First-principles data

Crystal, Space group, System, Theory, Work function [eV]
hexagonal ruthenium monoboride (RuB), "P-6m2, No. 187", "(10-11) slab, B-terminated, with Ru beneath", r²SCAN, 5.2
orthorhombic Mo3 Nb1 W4, "Pmmm, No. 47", "(001) slab, NbW-terminated, with WMo beneath", r²SCAN, 4.7
hexagonal Sb3 Zn1 Zr5, "P63/mcm, No. 193", "(10-11) slab, terminated by half a layer of Zn, with Zr beneath", r²SCAN, 3.6
hexagonal In2 Pt3, "P63/mmc, No. 194", "(10-11) slab, PtIn-terminated, with In2 Pt3 beneath", r²SCAN, 4.6
Sr2Au3InGe4, P-4m2, "(100) surface, ending in SrAuInGe2 over SrAu2Ge2", r²SCAN, 4.0
trigonal Bi1 Ge1 O6 Rh1, "P-31c, No. 163", "(0001) slab, terminated by half a layer of Bi, with 3 O beneath", r²SCAN, 4.9
hexagonal B8 Nb7 Ru6, "P6/m, No. 175", "(11-20) slab, terminated by Nb (out of NbB), with Nb, B (out of NbB) and Ru beneath", r²SCAN, 3.9
monoclinic La4 Ni2 Zn3, "P2/m, No. 10", "(100) slab, terminated by half a layer of Zn, with La beneath", r²SCAN, 2.7